{"compound": "α-Al2O3", "space_group": "R-3c", "system": "interstitial Ta, net spin 2 μB at charge +1 and 1 μB at charge 0", "method": "DD-r2SCAN", "generalized coordinate change ΔQ, charge states +1/0 [amu^½ Å]": 4.82, "largest atomic displacement between the +1 and 0 charge states [Å]": 0.56}